Simulation summary

Within DFT-r2SCAN, monoclinic Rh2SrAs2(001) (P2_1/c) (8.4 Å film) is found to have a work function φ of 3.96 eV. Within DFT-HSE06, monoclinic Pd5Ge(110) (C2/m) (4.4 Å film) is found to have a work function φ of 5.05 eV. Within WC, hexagonal VKSe2(11-20) (P6_3/mmc) (3.5 Å film) (remark: doubtful: the cells may differ in a second way, such as a distortion that only some of them made, so their differences needn't come from the stated change) is found to have a work function φ of 3.41 eV. monoclinic Mo5W7(100) (C2/m) (6.7 Å film) was studied in HSE12s, where its work function φ equals 4.86 eV. tetragonal SnWV(110) (I4/mmm) (6.7 Å film) was studied in DFT-PBEsol, where its work function φ equals 4.71 eV. Within DFT-r2SCAN, hexagonal Sn2In3NiY3(10-10) (P-62m) (19.5 Å film) is found to have a work function φ of 3.50 eV. The (001) surface of FePdSb4 (P21/c) (12.8 Å film) was studied in DFT-r2SCAN, where its work function φ equals 4.21 eV. Within DFT-r2SCAN, a (110) thin film of Al2Ni2PtRu (about 8 Å thick, with Ge for the outermost Al) is found to have a work function φ of 4.92 eV. A substitutional S impurity at the Te site (next to 1 Ge and 2 Sb) in a sheet of GeSbTe3 (4.17% S) was studied in r2SCAN+SOC (remark: doubtful), where its work function φ equals 5.05 eV. Within DFT-PBEsol, a (001) thin film of yttrium hypocarbide (about 8 Å thick, with Lu for the outermost Y) is found to have a work function φ of 2.93 eV. Within DFT-HSE06, rhombohedral MoW3Ta3(11-20) (R3m) (6.8 Å film) is found to have a work function φ of 4.86 eV. A (110) thin film of Al5IrFe4 (about 8 Å thick, with In for the outermost Al) was studied in BEEF-vdW, where its work function φ equals 4.24 eV.